[harmonic transition-state theory on rev-vdW-DF2] reaction Ru(Me-amd)2(CO)* → Ru(Me-amd)2* + CO* on Ru(10-11), Me-amd: N,N'-dimethylacetamidinate (remark: this method missed its lab check on barriers): log10 of the rate constant of the forward reaction in s⁻¹ at 200 °C = 10.6, log10 of the rate constant of the forward reaction in s⁻¹ at 300 °C = 11.1, log10 of the rate constant of the forward reaction in s⁻¹ at 400 °C = 11.4, log10 of the reverse rate coefficient in s⁻¹ per surface site at 300 °C, for unit coverages of the reacting species = 5.9
[harmonic transition-state theory on rev-vdW-DF2] decomposition of surface-bound MoOF3 to surface-bound MoF3 and oxygen adatom on Mo(321) (remark: this method missed its lab check on barriers): log10 of the rate constant of the forward reaction in s⁻¹ at 200 °C = 6.3, log10 of the rate constant of the forward reaction in s⁻¹ at 300 °C = 7.5, log10 of the rate constant of the forward reaction in s⁻¹ at 400 °C = 8.3, log10 of the reverse rate coefficient in s⁻¹ per surface site at 300 °C, for unit coverages of the reacting species = 4.8
[harmonic transition-state theory on RPBE//rev-vdW-DF2] the reaction cyclo[CH2CH2CH2CH2CH2]* → cyclo[CH2CH2CH2CH2CH]* + H* on Rh(211) (remark: the reactant is unbound in this method, so this means little): log10 of the rate constant of the forward reaction in s⁻¹ at 200 °C = 6.9, log10 of the rate constant of the forward reaction in s⁻¹ at 300 °C = 7.8, log10 of the rate constant of the forward reaction in s⁻¹ at 400 °C = 8.5